Computed values

| crystal | space group | system | functional | result |
|---|---|---|---|---|
| WPBr | R3m | two-dimensional crystal, 2-layer slab | PBE+D3(BJ) | mean nearest-neighbor separation 2.503 Å; height difference Δz between the highest and lowest atoms 9.675 Å; average interlayer spacing 6.233 Å |
| PtSi2C2Sn | Imm2 | (010) surface, 4.8 Å film | GGA-PBE | mean nearest-neighbor separation 1.977 Å; slab thickness between the outermost nuclei 3.675 Å; shortest interatomic distance 1.779 Å |
| ordered NiGe₀.₅Si₀.₅ | P2₁/m | (010) surface, thickness t = 3.4 Å | GGA-PBE | mean nearest-neighbor separation 2.260 Å; slab thickness between the outermost nuclei 3.102 Å; shortest interatomic distance 2.219 Å |
| CaAl2Ge2 | P-3m1 | (11-20) surface, 6.3 Å film | GGA-PBE | mean nearest-neighbor separation 2.644 Å; slab thickness between the outermost nuclei 4.711 Å; shortest interatomic distance 2.527 Å |